DFT results

Formula; Space group; Theory; Bulk modulus [GPa]
Ca₂ZnMnO₅; Cmc2₁; r²SCAN+U; 101
Fe₈Co₂Si; C2/m; r2SCAN meta-GGA; 181